Boltzmann equation in r²SCAN run on Cu2ZnSnTe3Se (Cm) finished: share of the lattice thermal conductivity that is tunnelling between modes at 300 K by the Boltzmann equation in r2SCAN = 1.25 %, mean width of the phonons, as a share of their frequency, in r2SCAN at 300 K = 1.5 %
r²SCAN, from the optical spectrum run on intermetallic NiCu7 (R-3m, No. 166) finished: plasma energy of the free electrons = 7.75 eV